Computed values

Crystal & System & Theory & Remark & Result \\
\hline
reaction Rh(acac)(cod)* + O* → Rh(CH3C(O)CHC(CH2)O)(cod)* + OH* on Rh(211) & acac: acetylacetonate, cod: 1,5-cyclooctadiene & harmonic transition-state theory on optB88-vdW//rev-vdW-DF2 & the same calculation in rev-vdW-DF2 missed its lab check on barriers; the barrier may be too low, as DFT didn't follow the whole path; the barrier may be far too high, as the path may not begin at the reactant's lowest pose & lg(kf/s⁻¹) at 200 °C, site-normalised, unit coverages 1.9; lg(kf/s⁻¹) at 300 °C, site-normalised, unit coverages 3.8; lg(kf/s⁻¹) at 400 °C, site-normalised, unit coverages 5.1; base-10 logarithm of the per-site reverse rate constant in s⁻¹ at 300 °C and unit coverages -0.9 \\
reaction HfCp2Cl2* → HfCp2Cl* + Cl* on Si-terminated HfSi(210) (axes b < c < a) & - & harmonic transition-state theory on RPBE//rev-vdW-DF2 & - & log10(k1/s⁻¹), forward step, T = 200 °C 10.0; log10(k1/s⁻¹), forward step, T = 300 °C 10.7; log10(k1/s⁻¹), forward step, T = 400 °C 11.1; base-10 logarithm of the per-site reverse rate constant in s⁻¹ at 300 °C and unit coverages 13.1; log10 of the reaction probability per gas-surface collision at 300 °C -6.1 \\